[r²SCAN] HfTa3Mn4 [P4/mmm]: mean interband ε″ (800–2500 nm) = 15
[r²SCAN] Ba2Pd2Ag [Immm]: mean interband ε″ (800–2500 nm) = 19
[r²SCAN+rVV10] InZrSe2 [P-3m1]: mean interband ε″ (800–2500 nm) = 10
[r²SCAN] Ti3Ni4Al [P4/mmm]: mean interband ε″ (800–2500 nm) = 26
[r²SCAN] Mg2Ni3Si5 [Cmc2_1]: mean interband ε″ (800–2500 nm) = 38
[r²SCAN] Zr4GeAs [P4/mcc]: mean interband ε″ (800–2500 nm) = 33
[r²SCAN] Ta4Mo3 [I4/mmm]: mean interband ε″ (800–2500 nm) = 29
[r²SCAN] Pd2Cu4Au3 [C2/m]: mean interband ε″ (800–2500 nm) = 15
[r²SCAN] ZrRhGa5 [P4/mmm]: mean interband ε″ (800–2500 nm) = 22
[r²SCAN+rVV10] La5Te4S [I4/mmm]: mean interband ε″ (800–2500 nm) = 14
[r²SCAN] HfTi2Rh5 [Pbam]: mean interband ε″ (800–2500 nm) = 44
[r²SCAN] Er2ReC2 [Pnma]: mean interband ε″ (800–2500 nm) = 18
[r²SCAN] LiPdH [P4/mmm]: mean interband ε″ (800–2500 nm) = 0.20
[r²SCAN] Sc2InP [R-3m]: mean interband ε″ (800–2500 nm) = 15
[r²SCAN] Hf3Pd2CuAl3 [P-62m]: mean interband ε″ (800–2500 nm) = 39
[r²SCAN] Ba2Zn3AlGe4 [P-4m2]: mean interband ε″ (800–2500 nm) = 15